VNbHf₂N₄ (Cm) was studied in PBEsol, where its density of electronic states g(E) within roughly 0.2 eV on either side of the Fermi level equals 0.269 states/eV per atom, its Hill-averaged shear modulus GH equals 158.7 GPa, its Young's modulus E in the Hill approximation equals 398.4 GPa, its ν_VRH equals 0.255, its polycrystalline P-wave velocity equals 6.666 km/s and its polycrystalline transverse sound velocity equals 3.822 km/s. Within HSE03, Hf9In2Ga25 (Imm2) (middle pair) is found to have a density of electronic states g(E) within roughly 0.4 eV on either side of the Fermi level of 0.232 states/eV per atom. CaFeRuSiP (Imm2) was studied in revTPSS, where its density of electronic states g(E) within roughly 0.4 eV on either side of the Fermi level equals 0.641 states/eV per atom. Bi_Pd in SnPdF₆ (P-31c) (doped with 16.7% bismuth) was studied in LDA (remark: doubtful: the average over energy may be far from the value at the Fermi level itself, and can even change the other way), where its density of electronic states g(E) within roughly 0.4 eV on either side of the Fermi level equals 0.513 states/eV per atom. Zn₂PdCaGe (Imm2) was studied in PET-OMAD-S (machine-learned potential), where its incompressibility equals 79 GPa. Within r2SCAN+SOC, AlPd₄La (Cmmm) is found to have a density of electronic states g(E) within roughly 0.4 eV on either side of the Fermi level of 0.340 states/eV per atom. Within HSE12s, the (1 0 0) YBa₂O₃F surface (P4/nmm) (6.5 Å thick film) is found to have a calculated min. direct gap of 3.485 eV. Within vdW-DF-cx, Cl_S (site 6 of 6) in ReMo₃S₆Te₂ (P1) (1 of 12 replaced) is found to have a density of electronic states g(E) within roughly 0.4 eV on either side of the Fermi level of 0.229 states/eV per atom. Within r²SCAN, Sc₂PSe (R-3m) is found to have a V/N of 19.6 Å³/atom. Within PBEsol, Sc₄CSeS₂ (Cmmm) is found to have an incompressibility of 114 GPa. Within r²SCAN, Rh₄FeHfMg₂ (P4/mmm) is found to have a density of electronic states g(E) within roughly 0.4 eV on either side of the Fermi level of 0.254 states/eV per atom, a spin polarization ratio near the Fermi energy of 2.48 % and a maximum local spin moment of 3.432 μB. Within rVV10, Mo_Nb× in Mo₅NbTi₂ (I4/mmm) (32-atom supercell) is found to have a density of electronic states g(E) within roughly 0.4 eV on either side of the Fermi level of 0.985 states/eV per atom. Rb₂TeCl₂Br₄ (I4/m) was studied in SCAN+rVV10, where its CBM effective mass equals 0.47 m_e. Within PET-MAD-S 1.6 (machine-learned potential), the (1 0 0) ordered Mg₀.₄Zn₀.₆Se surface (I-4m2) (4.1 Å thick film) is found to have a surface energy γ of 0.41 J m-2. Os_Fe (next to 3 Co, 7 Fe and 4 Ga) in Ga₂CoFe₄ (R-3m) (1 of 16 replaced) was studied in PBEsol, where its ΔE_sub equals 0.46 eV. A (110) film of Mg2Sc2MnS6 (about 10 Å thick (on the ordered crystal's own axes), with O for the outermost S) was studied in PBEsol, where its calculated Eg equals 0.83 eV.